Computed values

DFT-r2SCAN predicts that zirconium cadmium carbide (Zr<sub>3</sub>CdC) (Pm-3m) has an optical transmission window width above the lowest-energy plasmon of 0.05 eV, an energy width of the hyperbolic regime of 0.00 eV, a CIELAB chroma C*<sub>ab</sub> of 7, a CIE 1976 lightness (L*) of 76, an a* of 1 and a b* (yellowness/blueness) of -7.